{"formula": "MnO3Si", "sg": "R-3, rhombohedral", "case": "-0.8% equibiaxial strain in (0001)", "xc": "DFT-PBEsol", "magnetization M [μB per atom]": 0.00}